First-principles data

Within dielectric-dependent PBE0, the a-Ga0.5Ta0.5O1.45N0.36/GaN heterojunction (remark: a learned potential made the glass) is found to have a calculated insulator gap of 4.679 eV.
the a-Dy2Zn2O5/GaN heterojunction was studied in dielectric-dependent PBE0 (remark: a learned potential made the glass; 4f levels left out), where its calculated insulator gap equals 4.362 eV.
Within dielectric-dependent PBE0, the a-MgZrO3/GaN heterojunction (remark: a learned potential made the glass) is found to have a calculated insulator gap of 5.963 eV.